First-principles data

crystal  system  method  remark  activation energy (Ea) relative to the adsorbed reactant state [eV]  transition-state energy referenced to the vapor-phase reactant [eV]
reaction Ru(C6H6)(tmm)* → Ru(cyclo[CCHCHCHCHCH])(tmm)* + H* on Ru(0001)  tmm: trimethylenemethane  optB88-vdW//rev-vdW-DF2  the same calculation in rev-vdW-DF2 missed its lab check  0.78  -0.86